W₂AlC (P6₃/mmc)
functional: PBEsol
DOS within ~0.2 eV of E_F: 0.612 states/eV per atom

NbPt2 (Immm), +3% uniaxial strain along [010], other dimensions held
functional: HISS
DOS within ~0.2 eV of E_F: 0.399 states/eV per atom
mean magnitude of the group velocity on the Fermi surface: 8.262 10⁵ m/s
ΔE vs. the undeformed cell: 17.23 meV atom⁻¹
tension-positive uniaxial stress: 11.61 GPa